Q: What does RPBE//r2SCAN+rVV10 give for the reaction GeH3C4H9(g) → GeH2C4H9* + H* (dissociative adsorption) at neighbouring atoms of two dimers in one row (bare Ge and bare Ge) on 2×1-reconstructed clean Ge(001) (cell cross-section 2.56 nm² parallel to the surface) (remark: r2SCAN+rVV10 missed its lab check on barriers; a state with two lone dangling bonds may have a lower, spin-polarized form)?
A: The activation barrier from the adsorbed state is 0.69 eV, the saddle-point energy relative to the separated reactants is 0.99 eV, the reverse barrier is 1.47 eV and the maximum uphill energy along the reaction pathway, from any state to any later one is 0.99 eV.

Task: estimate the HSE06-D3(BJ)//r2SCAN+rVV10 result for the etch step (*O)3Si(CH3) + HCl(g) → (*O)3SiCl + CH4(g) (HCl replacing CH3) on SiO2(101) surface in the α-cristobalite phase with a silanol number of 4.9 OH/nm² (single silanols) (computational cell spanning 1.63 nm² in the surface plane) (remark: r2SCAN+rVV10 missed its lab check on barriers).
Answer: energy barrier from the adsorbed reactants to the transition state 2.11 eV

Task: estimate the r2SCAN+rVV10 result for the reaction Si-H* + SiH(NMe2)3 → Si-SiH(NMe2)2* + HNMe2 (ligand exchange on a hydrogen-ended surface) on (111)-oriented silicon with H termination (1 H per surface Si) (calculated in a cell of 1.15 square nanometers) (remark: not checked against measurements; a higher saddle may lie on the way; the saddle covers only part of the step).
Answer: E_a (from the adsorbed state) 1.32 eV, relative energy of the TS (separated reactants = 0) 0.81 eV, reverse activation energy relative to the adsorbed products 0.92 eV and effective barrier with desorption included (largest climb from any state to a later one along the reaction path) 1.32 eV

Q: What does HSE06-D3(BJ)//r2SCAN+rVV10 with a CCSD(T) cluster correction give for the etch step (*N)Si(OH)3 + H2O(g) → *NH + Si(OH)4(g) (H2O breaking the last Si-N back bond; once the site has reacted with 2 H2O) on β-Si3N4(0001) with 6.0 OH and 6.0 NH per nm² (1.50 nm² cell) (remark: r2SCAN+rVV10 missed its lab check on barriers; the reference surface relaxed to a lower form; the surface is metastable, as it has a lower form)?
A: The energy barrier from the adsorbed reactants to the transition state is 2.05 eV, the relative TS energy (separated reactants = 0) is 1.47 eV and the reverse activation energy relative to the adsorbed products is 2.57 eV.

Task: estimate the rev-vdW-DF2//r2SCAN+rVV10 result for the ligand transfer Cl* + HI → I* + HCl, which hands I to a top Hf atom (originally bonded to 4 O and 3 Cl) on chlorinated monoclinic HfO2(-111), with 9.2 Cl per nm² (1.31 nm² cell) (remark: r2SCAN+rVV10 missed its lab check on barriers; a lower path may exist; includes the strain of a crowded layer; the saddle may be that of another motion).
Answer: intrinsic activation energy (relative to the adsorbed reactant) 1.48 eV and transition-state energy vs. reactants at infinite separation 1.24 eV